one additional F atom incorporated in an amorphous Ru72B28 matrix, mean of the model structures
functional: r2SCAN on a learned potential's geometries
remark: a learned potential made the glass; too high, as those sites weren't relaxed in DFT
median of E_site − E_min over the other sites: 2.20 eV